Calculated properties

When an O atom (bonded to 1 In, 1 Ga and 1 Zn; 3.99 Å from the defect) at interstitial H (charge +1; as a hydroxyl; nearest metals Ga at 2.4 Å, Ga at 2.6 Å, Zn at 2.7 Å, Zn at 2.9 Å and In at 3.2 Å) in InGaZnO4 in a low-density amorphous state at 4.75 g/cm³ is calculated with LAK on r2SCAN geometries (remark: such values missed their lab check; a learned potential made the glass), the C_Q (e²qQ/h) of ¹⁷O is 4.21 MHz.